Computed values

r²SCAN run on orthorhombic LaAuS2 [#58], (010) surface plane finished: ionization potential = 6.31 eV
r2SCAN+rVV10 run on orthorhombic Cu2ZnIn2S5 [#20], (011) surface plane finished: ionization potential = 5.29 eV
r²SCAN run on LiNiAsO4 [Imma], (001) surface finished: ionization potential = 7.09 eV
r²SCAN run on BiNb3O9 [P21/m], (10-1) surface finished: ionization potential = 6.56 eV
r2SCAN+rVV10 run on orthorhombic SrSc2Te4 [#62], (100) surface plane finished: ionization potential = 4.56 eV
r²SCAN run on triclinic La7LuAg8O16 [#2], (-211) surface plane finished: ionization potential = 4.86 eV
r²SCAN run on parakeldyshite (Na2ZrSi2O7) [P-1], (1-10) surface finished: ionization potential = 5.79 eV
r2SCAN+rVV10 run on orthorhombic Ag2SiSeS2 [#44], (100) surface plane finished: ionization potential = 5.79 eV
r²SCAN run on orthorhombic Li5ReN4 [#59], (011) surface plane finished: ionization potential = 4.49 eV
r²SCAN run on tetragonal Al2AsP [#115], (112) surface plane finished: ionization potential = 5.76 eV
r2SCAN+rVV10 run on monoclinic AgAuS2 [#12], (100) surface plane finished: ionization potential = 5.67 eV
r²SCAN run on tetragonal AgHg2InTe4 [#121], (001) surface plane finished: ionization potential = 5.26 eV
r²SCAN run on monazite-type strontium chromate, (011) surface plane, non-spin-polarized finished: ionization potential = 7.43 eV
r²SCAN run on cubic Ba2ZnTeO6 [#225], (111) surface plane finished: ionization potential = 4.73 eV
r²SCAN run on inverse spinel magnesium indium oxide [#74], (110) surface plane finished: ionization potential = 5.64 eV
r²SCAN run on cubic Sc3MoN4 [#217], (100) surface plane finished: ionization potential = 2.88 eV
DFT-LDA run on orthorhombic InAl2N3 [#36], (010) surface plane finished: ionization potential = 5.69 eV
r²SCAN run on 3C-silicon carbide, (110) surface plane finished: ionization potential = 5.66 eV [expt.: SiC (cubic, F-43m): ionisation energy 7 eV (photoemission threshold)]
r2SCAN+rVV10 run on Ag2MgSiTe4 [I-42m], (001) surface finished: ionization potential = 5.17 eV
r2SCAN+rVV10 run on tetragonal Ga4Sb3As [#121], (102) surface plane finished: ionization potential = 4.81 eV
r2SCAN+U run on monoclinic CaMn3(P2O7)2 [#14], (010) surface plane finished: ionization potential = 7.25 eV
r²SCAN run on SrLaCl5 [C2/c], (100) surface finished: ionization potential = 7.38 eV
r2SCAN+rVV10 run on rhombohedral PbBi2S4 [#166], (0001) surface plane finished: ionization potential = 6.58 eV
r²SCAN run on CuAu-type copper indium telluride, (001) surface plane finished: ionization potential = 4.80 eV